Relaxed structures from a DFT study of interstitial H near the interface of amorphous Al2O3 on bixbyite In2O3(001)

They can include metastable forms and reference structures, such as a clean host or a free molecule. Learned potentials proposed many of the starting structures, and made any amorphous part.

A periodic cell (Al44HIn48O138, net moment 1 μB), relaxed in r2SCAN:
231
Lattice="10.1571 0 0 0 10.1571 0 0 0 26.5713" pbc="T T T"
O 6.519 4.057 0.096
O 1.97 4.516 0.261
O 3.893 9.47 0.336
In 2.684 7.773 0.958
In 7.886 2.704 1.115
In 0.099 4.963 1.086
In 7.617 7.759 1.149
In 0.22 9.837 1.069
In 2.716 2.794 1.238
In 5.297 0.575 1.25
In 5.36 5.439 1.261
O 9.321 1.251 2.078
O 1.211 6.449 2.129
O 6.32 9.103 2.124
O 4.216 4.034 2.217
O 4.018 6.796 2.328
O 1.732 9.175 2.399
O 3.671 1.343 2.535
O 8.747 4.144 2.47
O 6.804 6.345 2.517
O 9.087 8.669 2.459
O 6.513 1.752 2.61
O 1.376 3.648 2.67
In 7.835 0.132 3.321
In 2.668 5.255 3.314
In 0.49 7.769 3.648
In 9.984 2.684 3.677
In 5.525 7.769 3.667
In 4.928 2.684 3.761
In 2.67 0.165 3.986
In 7.801 5.234 4.056
O 4.007 8.736 4.746
O 1.358 1.715 4.819
O 6.452 3.691 4.818
O 9.112 6.82 4.79
O 6.795 9.203 4.844
O 8.75 1.28 4.858
O 3.666 4.151 4.897
O 1.739 6.367 4.872
O 9.218 4.04 5.248
O 6.324 6.449 5.228
O 1.256 9.121 5.197
O 4.104 1.348 5.268
In 0.162 0.507 6.213
In 2.69 2.718 6.216
In 7.784 2.707 6.218
In 5.226 4.914 6.233
In 0.166 5.595 6.21
In 2.68 7.792 6.206
In 7.761 7.789 6.199
In 5.233 9.978 6.198
O 6.339 1.375 7.173
O 1.273 4.062 7.2
O 4.107 6.454 7.197
O 9.19 9.131 7.161
O 6.803 4.134 7.55
O 8.742 6.371 7.543
O 3.647 9.223 7.537
O 1.72 1.297 7.574
O 9.117 1.743 7.635
O 1.351 6.831 7.636
O 6.418 8.761 7.617
O 4.025 3.677 7.67
In 7.757 0.181 8.379
In 2.688 5.262 8.422
In 0.499 2.724 8.748
In 4.867 7.811 8.737
In 9.966 7.802 8.731
In 5.572 2.711 8.756
In 2.681 0.184 9.092
In 7.784 5.249 9.071
O 6.419 6.825 9.819
O 6.794 1.282 9.942
O 4.019 1.755 9.94
O 9.124 3.684 9.872
O 1.333 8.774 9.879
O 8.727 9.234 9.914
O 1.719 4.165 9.985
O 3.631 6.4 9.979
O 1.253 1.396 10.348
O 6.37 4.064 10.298
O 9.215 6.46 10.323
O 4.094 9.164 10.315
In 5.243 5.604 11.238
In 7.738 7.805 11.219
In 5.201 0.54 11.3
In 2.677 2.721 11.323
In 7.784 2.717 11.258
In 0.154 4.921 11.294
In 2.682 7.845 11.3
In 0.113 10.024 11.261
O 4.144 4.062 12.191
O 6.278 9.125 12.223
O 9.179 1.388 12.38
O 1.234 6.461 12.432
O 6.422 1.806 12.647
O 8.743 4.145 12.624
O 6.827 6.353 12.572
O 9.065 8.793 12.612
O 1.681 9.239 12.625
O 4.034 6.898 12.713
O 1.365 3.689 12.752
O 3.606 1.33 12.865
In 7.676 0.128 13.407
In 2.746 5.297 13.411
In 4.921 2.762 13.829
In 5.628 7.688 13.825
In 0.356 7.834 13.798
In 9.954 2.79 13.867
In 7.879 5.32 14.142
In 2.401 0.251 14.228
O 3.768 4.213 14.839
O 8.896 7.016 14.881
O 6.918 8.961 14.892
O 0.977 1.592 15.13
O 6.682 3.528 15.093
O 4.066 8.951 15.052
O 8.601 1.098 15.213
O 5.692 1.198 15.216
O 6.101 6.113 15.248
O 9.293 4.166 15.335
H 3.487 8.209 15.323
O 0.983 9.155 15.301
O 2.392 6.458 15.41
Al 7.165 1.947 15.783
Al 7.969 8.09 15.958
Al 10.051 0.245 16.087
Al 4.685 0.145 16.153
O 3.228 1.11 16.254
Al 6.054 4.713 16.27
Al 3.104 4.899 16.339
O 1.577 3.931 16.435
Al 1.849 2.13 16.735
Al 10.133 4.705 16.751
Al 1.691 7.058 16.931
O 9.107 9.071 16.942
O 4.65 4.077 17.15
O 0.067 6.422 17.217
O 7.48 4.84 17.41
O 7.046 7.579 17.364
O 0.584 1.092 17.555
O 7.239 2.025 17.551
O 5.516 9.854 17.601
O 2.829 5.962 17.809
O 1.445 8.435 18.033
O 9.737 3.875 18.346
Al 7.97 3.407 18.439
Al 7.596 6.297 18.408
Al 9.816 8.184 18.379
O 2.432 2.784 18.468
Al 4.16 3.19 18.595
Al 5.836 8.252 18.597
Al 6.472 0.782 18.726
O 4.115 7.961 18.978
Al 0.748 0.722 19.291
O 4.972 1.77 19.373
Al 1.089 3.594 19.387
O 6.196 6.553 19.393
Al 2.58 8.691 19.385
Al 3.374 6.183 19.513
O 8.893 6.967 19.456
O 6.805 9.377 19.599
O 9.734 9.549 19.624
O 6.901 3.878 19.728
O 4.285 4.522 19.722
O 2.441 0.25 19.759
O 7.694 1.429 20.013
O 0.314 2.193 20.211
O 1.867 4.861 20.317
O 2.103 7.309 20.346
Al 5.955 5.29 20.616
Al 8.219 9.836 20.674
Al 3.938 0.991 20.786
Al 6.514 2.547 20.94
O 4.311 6.267 21.234
Al 8.574 6.785 21.273
O 3.116 2.452 21.537
Al 3.721 4.198 21.481
Al 9.31 2.271 21.623
O 5.556 1.206 21.737
O 7.326 5.663 21.727
Al 1.66 6.15 21.693
O 5.475 3.927 21.823
O 7.895 8.371 21.805
O 3.733 9.49 21.77
O 9.167 0.535 22.025
O 10.049 6.11 22.026
O 7.789 2.945 22.107
Al 3.998 7.719 22.224
O 0.177 3.398 22.546
O 2.537 4.661 22.739
O 1.488 0.964 22.934
Al 1.85 2.845 22.852
O 2.411 7.343 22.887
Al 6.947 4.223 23.108
Al 2.932 10.152 23.207
Al 0.007 0.065 23.411
Al 9.947 4.956 23.436
Al 6.954 8.29 23.363
Al 5.741 1.177 23.491
O 5.229 7.753 23.501
O 0.113 8.561 23.948
O 6.918 10.021 23.985
O 4.114 0.92 24.114
O 6.177 2.726 24.163
O 8.426 4.654 24.189
O 6.128 5.402 24.156
O 7.961 7.356 24.436
O 1.698 3.123 24.622
O 0.869 5.857 24.564
Al 1.762 7.706 24.567
O 2.498 9.357 24.661
O 9.506 1.059 24.78
Al 4.841 6.356 24.903
Al 2.352 4.863 25.152
O 4.133 4.584 25.314
Al 7.481 5.778 25.291
Al 7.94 0.361 25.384
O 3.147 6.807 25.448
Al 9.45 7.767 25.401
Al 0.488 2.247 25.589
Al 5.292 3.269 25.586
Al 3.241 0.478 25.757
O 6.03 6.738 26.285
O 0.888 8.063 26.312
O 8.62 9.151 26.301
O 4.237 2.01 26.426
O 1.608 1.163 26.533
O 6.948 1.194 26.505
O 9.605 3.234 26.548
O 8.801 6.341 26.545

A periodic cell (Al44HIn48O138, charge -1), relaxed in r2SCAN:
231
Lattice="10.1571 0 0 0 10.1571 0 0 0 26.5713" pbc="T T T"
O 6.577 4.05 0.078
O 1.943 4.51 0.179
O 3.871 9.415 0.302
In 2.646 7.723 0.927
In 0.094 4.937 1.036
In 7.875 2.679 1.133
In 7.595 7.713 1.145
In 0.202 9.794 1.073
In 5.263 0.528 1.245
In 2.712 2.798 1.185
In 5.308 5.4 1.189
O 9.304 1.216 2.071
O 1.193 6.414 2.107
O 6.304 9.069 2.113
O 4.212 3.994 2.201
O 3.994 6.758 2.286
O 9.072 8.625 2.446
O 1.722 9.128 2.386
O 3.65 1.317 2.509
O 8.76 4.123 2.459
O 6.768 6.289 2.486
O 6.499 1.711 2.599
O 1.375 3.619 2.629
In 7.824 0.097 3.317
In 2.662 5.218 3.298
In 0.487 7.731 3.64
In 5.514 7.717 3.648
In 4.921 2.652 3.745
In 9.994 2.654 3.663
In 2.672 0.128 3.966
In 7.796 5.199 4.035
O 4.009 8.698 4.726
O 8.759 1.242 4.847
O 1.365 1.682 4.802
O 6.457 3.647 4.805
O 9.113 6.78 4.776
O 6.797 9.159 4.83
O 3.667 4.115 4.882
O 1.74 6.33 4.856
O 4.114 1.306 5.249
O 9.225 4.005 5.232
O 6.332 6.411 5.21
O 1.261 9.085 5.185
In 0.174 0.471 6.206
In 2.705 2.676 6.206
In 7.798 2.67 6.211
In 5.239 4.872 6.22
In 0.174 5.553 6.202
In 2.69 7.754 6.195
In 7.774 7.753 6.188
In 5.249 9.943 6.187
O 6.359 1.335 7.174
O 1.287 4.02 7.193
O 4.123 6.416 7.172
O 9.207 9.094 7.166
O 6.823 4.102 7.543
O 8.76 6.338 7.533
O 3.673 9.18 7.527
O 1.745 1.252 7.562
O 9.138 1.707 7.628
O 1.367 6.79 7.629
O 6.444 8.726 7.606
O 4.048 3.631 7.657
In 7.784 0.14 8.388
In 2.708 5.213 8.405
In 0.531 2.674 8.744
In 4.902 7.767 8.719
In 9.985 7.764 8.732
In 5.605 2.675 8.755
In 2.728 0.15 9.083
In 7.808 5.223 9.064
O 6.455 6.807 9.832
O 4.066 1.709 9.939
O 9.16 3.651 9.866
O 3.671 6.347 9.937
O 1.364 8.745 9.869
O 8.758 9.199 9.946
O 6.843 1.248 9.955
O 1.757 4.108 9.99
O 1.302 1.348 10.347
O 6.417 4.029 10.297
O 9.232 6.422 10.325
O 4.146 9.122 10.32
In 5.276 5.562 11.216
In 2.703 7.784 11.242
In 5.257 0.504 11.312
In 2.723 2.664 11.326
In 7.85 2.697 11.265
In 0.184 4.866 11.282
In 7.781 7.769 11.255
In 0.165 9.983 11.275
O 4.186 4.015 12.185
O 1.263 6.407 12.341
O 6.341 9.111 12.314
O 9.289 1.377 12.4
O 6.498 1.804 12.645
O 6.843 6.324 12.593
O 4.039 6.838 12.641
O 8.837 4.095 12.68
O 9.123 8.763 12.68
O 1.722 9.159 12.654
O 1.435 3.625 12.791
O 3.693 1.306 12.884
In 7.781 0.162 13.395
In 2.764 5.258 13.373
In 4.983 2.782 13.827
In 0.46 7.725 13.795
In 5.553 7.653 13.799
In 10.099 2.725 13.956
In 7.935 5.298 14.141
In 2.636 0.03 14.213
O 3.908 4.35 14.85
O 8.941 6.998 14.878
O 6.955 9.026 15.015
O 4.252 9.07 14.955
O 6.718 3.65 15.072
O 8.797 1.162 15.21
O 5.917 1.307 15.208
O 1.303 1.441 15.25
O 2.132 6.364 15.239
O 6.191 6.255 15.277
O 9.337 4.098 15.445
O 1.161 8.941 15.454
Al 7.375 2.124 15.764
Al 5.561 9.88 15.76
Al 8.048 8.04 15.978
Al 0.069 0.195 16.14
Al 5.996 4.815 16.232
Al 3.091 5.059 16.292
O 1.624 4.006 16.473
Al 1.681 7.39 16.668
Al 0.042 4.827 16.8
O 3.595 1.823 16.936
Al 1.837 2.27 16.912
O 9.154 9.09 16.918
O 4.623 4.297 17.192
O 0.127 6.567 17.245
H 3.868 0.967 17.292
O 7.461 4.912 17.377
O 7.073 7.658 17.388
O 7.332 2.105 17.535
O 5.597 9.929 17.499
O 0.59 1.148 17.607
O 2.93 6.297 17.621
O 1.42 8.611 18.006
Al 7.976 3.516 18.43
O 9.733 4.035 18.428
Al 7.498 6.323 18.417
Al 9.834 8.166 18.379
Al 4.045 3.18 18.469
O 2.262 2.957 18.647
Al 5.839 8.364 18.555
Al 6.482 0.873 18.689
O 4.138 8.186 18.994
Al 0.687 0.768 19.347
Al 3.624 6.379 19.332
O 6.002 6.555 19.278
Al 2.544 8.784 19.337
O 4.962 1.829 19.372
O 8.794 6.99 19.458
Al 0.979 3.674 19.59
O 6.774 9.444 19.579
O 9.696 9.557 19.648
O 6.864 3.942 19.695
O 4.147 4.568 19.673
O 2.4 0.324 19.77
O 7.644 1.467 20.01
O 2.08 7.293 20.14
O 0.188 2.218 20.263
Al 5.848 5.291 20.574
O 1.772 4.792 20.693
Al 8.163 9.894 20.674
Al 3.913 1.039 20.782
Al 6.449 2.584 20.899
O 4.298 6.346 21.174
Al 8.452 6.84 21.262
O 3.051 2.444 21.529
Al 3.583 4.235 21.48
Al 1.492 6.365 21.512
O 5.523 1.222 21.732
Al 9.274 2.301 21.714
O 7.206 5.722 21.677
O 3.69 9.489 21.745
O 5.396 3.94 21.76
O 7.804 8.422 21.796
O 9.94 6.187 21.985
O 9.092 0.559 22.059
O 7.739 3.006 22.072
Al 3.973 7.731 22.216
O 0.194 3.411 22.612
O 2.331 7.336 22.771
O 1.435 0.931 22.914
Al 1.887 2.811 22.937
Al 6.861 4.248 23.068
O 2.799 4.464 23.085
Al 2.886 10.139 23.18
Al 10.119 0.046 23.41
Al 9.904 4.989 23.399
Al 6.893 8.314 23.368
Al 5.686 1.188 23.482
O 5.178 7.773 23.507
O 0.071 8.535 23.919
O 6.86 10.033 23.994
O 4.058 0.908 24.095
O 6.121 2.743 24.138
O 8.369 4.684 24.123
O 6.066 5.412 24.129
O 7.915 7.362 24.41
O 0.865 5.832 24.489
Al 1.717 7.649 24.516
O 2.468 9.305 24.616
O 1.699 2.981 24.697
O 9.464 1.024 24.785
Al 4.821 6.362 24.916
Al 2.411 4.774 25.027
Al 7.442 5.769 25.268
O 3.121 6.774 25.342
Al 7.894 0.345 25.391
Al 9.408 7.759 25.384
Al 0.452 2.178 25.622
Al 5.321 3.228 25.63
O 4.201 4.6 25.554
Al 3.202 0.429 25.739
O 6.028 6.749 26.269
O 0.86 8.022 26.274
O 8.583 9.132 26.298
O 4.224 1.959 26.412
O 6.9 1.203 26.489
O 9.57 3.196 26.539
O 8.781 6.322 26.503
O 1.573 1.081 26.552

A periodic cell (Al44HIn48O138, charge -2, net moment 1 μB), relaxed in r2SCAN:
231
Lattice="10.1571 0 0 0 10.1571 0 0 0 26.5713" pbc="T T T"
O 6.556 4.009 0.125
O 1.948 4.515 0.186
O 3.87 9.411 0.331
In 2.643 7.717 0.929
In 0.093 4.933 1.04
In 7.877 2.663 1.149
In 7.591 7.711 1.145
In 0.201 9.793 1.077
In 2.708 2.8 1.19
In 5.306 5.394 1.195
In 5.262 0.531 1.265
O 9.306 1.212 2.099
O 1.181 6.413 2.126
O 6.303 9.067 2.128
O 4.197 4.003 2.221
O 3.988 6.761 2.297
O 1.715 9.13 2.402
O 3.641 1.324 2.529
O 8.751 4.126 2.476
O 6.759 6.296 2.499
O 9.063 8.627 2.459
O 6.49 1.712 2.627
O 1.368 3.621 2.639
In 7.82 0.1 3.336
In 2.648 5.229 3.311
In 9.979 2.672 3.68
In 0.476 7.741 3.653
In 5.497 7.731 3.658
In 4.907 2.664 3.764
In 2.649 0.146 3.982
In 7.784 5.216 4.048
O 3.992 8.717 4.742
O 1.346 1.707 4.826
O 6.436 3.672 4.823
O 9.094 6.804 4.798
O 6.775 9.179 4.85
O 8.737 1.267 4.868
O 3.65 4.136 4.902
O 1.726 6.349 4.875
O 6.314 6.433 5.226
O 1.238 9.11 5.203
O 4.086 1.33 5.272
O 9.207 4.029 5.254
In 0.149 0.501 6.229
In 2.68 2.708 6.233
In 7.772 2.699 6.233
In 5.215 4.903 6.242
In 0.149 5.586 6.227
In 2.668 7.784 6.216
In 7.746 7.779 6.214
In 5.223 9.968 6.207
O 6.326 1.371 7.184
O 1.265 4.057 7.215
O 4.101 6.454 7.198
O 9.174 9.128 7.175
O 3.636 9.221 7.544
O 1.709 1.293 7.584
O 9.11 1.742 7.65
O 6.799 4.137 7.564
O 8.731 6.37 7.557
O 1.336 6.828 7.644
O 6.408 8.76 7.628
O 4.02 3.676 7.675
In 7.744 0.183 8.412
In 2.685 5.264 8.44
In 0.489 2.725 8.775
In 5.572 2.721 8.786
In 4.859 7.815 8.763
In 9.957 7.809 8.759
In 2.681 0.195 9.114
In 7.77 5.266 9.101
O 6.421 6.848 9.841
O 4.011 1.771 9.937
O 9.118 3.699 9.892
O 1.333 8.786 9.882
O 8.734 9.244 9.935
O 6.792 1.31 9.956
O 1.707 4.171 9.997
O 3.631 6.412 9.972
O 6.364 4.091 10.321
O 9.206 6.467 10.335
O 4.09 9.184 10.328
O 1.25 1.406 10.36
In 7.787 2.745 11.296
In 0.151 4.933 11.331
In 5.253 5.643 11.295
In 7.743 7.825 11.275
In 2.675 7.857 11.317
In 0.119 10.035 11.307
In 5.176 0.568 11.353
In 2.676 2.747 11.352
O 4.138 4.093 12.211
O 6.32 9.176 12.198
O 9.191 1.423 12.392
O 1.234 6.483 12.394
O 6.821 6.408 12.615
O 1.671 9.245 12.637
O 6.418 1.845 12.652
O 8.755 4.17 12.667
O 4.035 6.909 12.681
O 9.097 8.801 12.653
O 3.586 1.41 12.822
O 1.375 3.725 12.79
In 7.688 0.176 13.424
In 2.753 5.336 13.453
In 0.399 7.802 13.848
In 4.92 2.782 13.864
In 9.982 2.823 13.948
In 5.533 7.811 13.889
In 7.895 5.378 14.188
In 2.495 0.176 14.253
O 4.273 9.33 14.624
O 3.963 4.383 14.882
O 8.923 7.044 14.932
O 6.981 9.03 14.884
O 1.039 1.551 15.115
O 6.766 3.633 15.067
O 8.661 1.188 15.209
O 5.758 1.362 15.262
O 6.125 6.225 15.263
O 2.176 6.332 15.312
O 9.409 4.287 15.385
O 1.037 9.087 15.382
Al 7.24 2.059 15.803
Al 4.708 0.17 16.029
Al 7.976 8.14 15.959
Al 10.098 0.254 16.1
Al 5.97 4.766 16.199
O 3.297 1.213 16.274
Al 3.114 5.005 16.352
O 1.669 3.948 16.467
H 3.369 8.458 16.607
Al 2.004 7.523 16.728
Al 1.892 2.155 16.758
Al 0.157 4.912 16.758
O 9.1 9.117 16.941
O 4.67 4.077 17.185
O 0.285 6.62 17.263
O 6.993 7.665 17.349
O 7.434 4.92 17.364
O 5.607 10.015 17.507
O 0.585 1.15 17.551
O 7.36 2.121 17.568
O 3.066 6.168 17.726
O 1.403 8.66 18.094
Al 9.862 8.117 18.311
Al 8.035 3.563 18.391
O 9.807 4.039 18.369
Al 7.42 6.343 18.378
O 2.425 2.813 18.534
Al 5.823 8.478 18.454
Al 4.149 3.219 18.612
Al 6.536 0.882 18.693
O 4.217 8.228 19.107
Al 0.726 0.676 19.265
O 5.922 6.465 19.254
O 5.014 1.824 19.402
Al 3.83 6.403 19.359
O 8.748 6.959 19.409
Al 2.59 8.768 19.351
Al 1.09 3.591 19.465
O 6.818 9.432 19.547
O 9.7 9.514 19.642
O 6.937 3.909 19.715
O 2.431 0.301 19.82
O 4.226 4.544 19.754
O 7.697 1.436 20.054
O 0.264 2.169 20.189
O 2.201 7.259 20.164
O 1.813 4.708 20.642
Al 5.916 5.244 20.609
Al 8.203 9.856 20.652
Al 3.933 1.004 20.786
Al 6.501 2.547 20.919
Al 8.492 6.817 21.216
O 4.37 6.294 21.251
Al 3.636 4.221 21.517
Al 1.55 6.297 21.463
Al 9.304 2.268 21.617
O 3.102 2.425 21.559
O 5.551 1.193 21.747
O 7.261 5.705 21.695
O 5.457 3.902 21.805
O 7.831 8.393 21.786
O 3.729 9.473 21.792
O 9.987 6.163 21.944
O 9.138 0.535 22.044
O 7.786 2.967 22.098
Al 3.986 7.709 22.222
O 0.207 3.383 22.569
O 2.346 7.292 22.769
Al 1.889 2.799 22.92
O 1.464 0.927 22.951
Al 6.906 4.206 23.087
O 2.795 4.464 23.084
Al 2.915 10.134 23.2
Al 10.137 0.044 23.405
Al 9.931 4.968 23.359
Al 6.916 8.289 23.35
Al 5.709 1.164 23.491
O 5.2 7.744 23.526
O 0.094 8.533 23.93
O 6.879 10.005 24
O 4.085 0.896 24.13
O 8.41 4.672 24.132
O 6.098 5.375 24.149
O 6.159 2.707 24.173
O 7.938 7.356 24.415
O 0.861 5.827 24.489
Al 1.735 7.628 24.493
O 2.498 9.28 24.628
O 1.686 2.994 24.691
O 9.472 1.008 24.794
Al 4.84 6.347 24.905
Al 2.41 4.773 25.025
Al 7.477 5.774 25.253
O 3.134 6.754 25.344
Al 7.904 0.325 25.395
Al 9.434 7.748 25.385
O 4.204 4.581 25.547
Al 0.452 2.173 25.615
Al 5.324 3.213 25.637
Al 3.211 0.414 25.751
O 6.043 6.731 26.274
O 0.874 8.015 26.288
O 8.599 9.116 26.307
O 4.228 1.952 26.436
O 6.92 1.163 26.521
O 8.791 6.313 26.514
O 1.579 1.08 26.552
O 9.579 3.175 26.563

A periodic cell (Al44HIn48O138, charge +1), relaxed in r2SCAN:
231
Lattice="10.1571 0 0 0 10.1571 0 0 0 26.5713" pbc="T T T"
O 6.494 4.053 0.114
O 1.955 4.538 0.272
O 3.872 9.485 0.343
In 2.671 7.78 0.943
In 7.871 2.711 1.11
In 0.074 4.982 1.064
In 7.59 7.765 1.136
In 0.206 9.839 1.057
In 5.284 0.583 1.243
In 2.7 2.801 1.226
In 5.33 5.445 1.24
O 9.31 1.25 2.088
O 1.193 6.446 2.137
O 6.301 9.107 2.136
O 4.201 4.042 2.228
O 3.998 6.802 2.333
O 1.715 9.176 2.41
O 3.661 1.348 2.544
O 8.744 4.142 2.478
O 6.784 6.341 2.518
O 9.068 8.666 2.466
O 6.505 1.75 2.623
O 1.375 3.637 2.684
In 7.824 0.129 3.311
In 2.655 5.25 3.301
In 0.479 7.769 3.638
In 9.98 2.673 3.668
In 5.519 7.759 3.658
In 4.918 2.683 3.752
In 2.669 0.154 3.978
In 7.792 5.225 4.046
O 1.353 1.699 4.83
O 6.449 3.674 4.83
O 9.113 6.806 4.796
O 4.011 8.726 4.758
O 8.748 1.263 4.868
O 3.66 4.141 4.907
O 1.736 6.354 4.875
O 6.799 9.191 4.853
O 6.326 6.437 5.235
O 1.259 9.105 5.21
O 4.112 1.333 5.277
O 9.211 4.026 5.255
In 0.164 0.49 6.209
In 2.697 2.698 6.208
In 7.788 2.687 6.217
In 5.231 4.89 6.227
In 0.17 5.577 6.198
In 2.683 7.771 6.199
In 7.766 7.775 6.192
In 5.243 9.963 6.193
O 6.352 1.35 7.196
O 1.275 4.038 7.2
O 4.111 6.43 7.186
O 9.197 9.112 7.178
O 8.747 6.352 7.545
O 3.664 9.193 7.546
O 1.737 1.271 7.581
O 9.127 1.718 7.644
O 6.809 4.11 7.561
O 1.355 6.805 7.641
O 6.432 8.744 7.623
O 4.037 3.646 7.678
In 7.772 0.154 8.394
In 2.692 5.226 8.403
In 0.521 2.687 8.743
In 4.887 7.78 8.722
In 9.967 7.772 8.731
In 5.592 2.685 8.766
In 2.715 0.157 9.09
In 7.795 5.227 9.069
O 6.438 6.813 9.828
O 4.054 1.711 9.949
O 9.14 3.645 9.866
O 3.651 6.362 9.935
O 1.35 8.747 9.868
O 8.743 9.201 9.944
O 6.822 1.252 9.973
O 1.739 4.114 9.983
O 6.401 4.035 10.307
O 9.217 6.42 10.322
O 4.128 9.129 10.334
O 1.286 1.346 10.35
In 5.255 5.577 11.213
In 2.686 7.784 11.248
In 5.235 0.505 11.332
In 2.697 2.665 11.325
In 7.824 2.695 11.277
In 0.157 4.856 11.283
In 7.77 7.767 11.254
In 0.155 9.977 11.276
O 4.158 4.024 12.151
O 1.238 6.408 12.326
O 6.339 9.112 12.302
O 9.263 1.369 12.382
O 6.818 6.332 12.572
O 4.021 6.832 12.636
O 1.71 9.15 12.64
O 6.482 1.784 12.681
O 8.789 4.097 12.65
O 9.127 8.759 12.655
O 1.384 3.623 12.753
O 3.667 1.3 12.87
In 7.787 0.132 13.4
In 2.723 5.258 13.373
In 4.959 2.809 13.792
In 0.451 7.713 13.814
In 5.539 7.655 13.803
In 10.059 2.728 13.953
In 7.893 5.296 14.134
In 2.612 0.006 14.217
O 3.774 4.237 14.812
O 8.881 7.033 14.809
O 4.239 9.055 14.917
O 6.929 9.04 15.023
O 6.67 3.632 15.067
O 8.722 1.174 15.176
O 1.267 1.431 15.186
O 6.143 6.215 15.236
O 2.131 6.369 15.22
O 5.733 1.324 15.305
O 9.302 4.135 15.363
O 1.139 8.95 15.43
Al 7.277 2.093 15.772
Al 5.513 9.83 15.821
Al 8.048 8.047 15.994
Al 0.057 0.186 16.136
H 4.292 1.814 16.242
Al 6.031 4.828 16.281
Al 3.044 4.995 16.289
O 1.546 3.976 16.416
Al 1.637 7.316 16.704
Al 10.137 4.805 16.766
O 3.595 1.865 16.913
Al 1.846 2.26 16.869
O 9.152 9.101 16.914
O 4.611 4.296 17.141
O 0.035 6.551 17.165
O 7.479 4.886 17.385
O 7.1 7.595 17.386
O 7.282 2.078 17.53
O 5.649 9.833 17.534
O 0.619 1.122 17.57
O 2.769 6.169 17.649
O 1.424 8.536 18.032
Al 4.06 3.133 18.434
Al 7.959 3.457 18.448
O 9.707 3.983 18.362
Al 7.606 6.304 18.444
Al 9.835 8.192 18.412
O 2.273 2.906 18.585
Al 5.847 8.271 18.627
Al 6.46 0.82 18.715
O 4.119 8.018 18.967
Al 0.728 0.77 19.33
O 4.977 1.816 19.377
Al 3.315 6.214 19.412
O 6.191 6.591 19.391
Al 2.582 8.746 19.361
Al 0.98 3.676 19.478
O 8.9 6.978 19.482
O 4.206 4.523 19.629
O 6.761 9.421 19.636
O 9.699 9.591 19.624
O 6.89 3.943 19.717
O 2.426 0.303 19.765
O 7.664 1.473 19.999
O 0.218 2.235 20.227
O 1.82 4.944 20.329
O 2.079 7.366 20.314
Al 5.894 5.318 20.59
Al 8.185 9.874 20.681
Al 3.919 1.036 20.78
Al 6.448 2.586 20.902
O 4.265 6.283 21.182
Al 8.539 6.808 21.292
Al 3.65 4.235 21.403
O 3.069 2.48 21.529
Al 9.247 2.298 21.649
O 5.524 1.238 21.738
O 7.27 5.697 21.729
Al 1.634 6.215 21.675
O 5.412 3.958 21.781
O 7.873 8.398 21.812
O 3.716 9.515 21.765
O 9.123 0.562 22.045
O 10.023 6.146 22.037
O 7.726 2.978 22.091
Al 3.977 7.738 22.183
O 0.143 3.416 22.559
O 2.509 4.686 22.733
O 1.463 0.984 22.944
Al 1.831 2.875 22.852
O 2.393 7.377 22.876
Al 6.903 4.261 23.08
Al 2.913 0.011 23.201
Al 10.142 0.085 23.41
Al 9.931 4.983 23.434
Al 6.921 8.314 23.357
Al 5.715 1.206 23.483
O 5.199 7.76 23.484
O 0.096 8.579 23.956
O 6.883 10.04 23.991
O 4.09 0.938 24.119
O 6.147 2.753 24.16
O 8.4 4.684 24.173
O 6.096 5.416 24.165
O 7.932 7.386 24.439
O 1.68 3.145 24.63
O 0.845 5.887 24.579
Al 1.745 7.728 24.555
O 2.476 9.376 24.663
O 9.484 1.068 24.791
Al 4.817 6.388 24.892
Al 2.33 4.879 25.151
Al 7.463 5.802 25.27
Al 7.915 0.368 25.381
O 4.113 4.614 25.352
Al 9.432 7.782 25.396
O 3.125 6.836 25.452
Al 0.469 2.258 25.584
Al 5.27 3.29 25.582
Al 3.225 0.49 25.75
O 6.012 6.761 26.29
O 0.865 8.087 26.329
O 8.598 9.161 26.31
O 4.222 2.023 26.434
O 1.589 1.179 26.542
O 6.936 1.196 26.52
O 8.78 6.351 26.543
O 9.589 3.242 26.555
